DFT results

With DFT-r2SCAN, we obtain for an O atom (bonded to 1 In and 2 Ga; 3.30 Å from the defect) at interstitial H (charge -1; as H on metal; nearest metals Ga at 1.5 Å, Ga at 2.4 Å, Ga at 2.8 Å, Ga at 3.1 Å and Ga at 3.3 Å) in amorphous In-Ga-Zn oxide (In:Ga:Zn = 2:3:1) (remark: not checked against measurements; a learned potential made the glass; usually not the lowest form at this charge; includes a lasting rearrangement of the glass; without the cell's charged background, about 0.2 eV higher per unit of positive charge; with the core hole its sign may differ) an initial-state chemical shift of the O 1s binding energy from its mean in the defect-free film of 0.11 eV and an initial-state ΔBE(O 1s) vs. the same atom without the defect of 0.13 eV.